Calculated properties

| formula | symmetry | functional | result |
|---|---|---|---|
| Nb3In2HS6 | P-3c1, No. 165 | r2SCAN+rVV10 | magnetization M 0.00 μB/atom |
| OsMg15Br6Cl26 | R-3m, No. 166 | r2SCAN+rVV10 | E_form -2.00 eV/atom |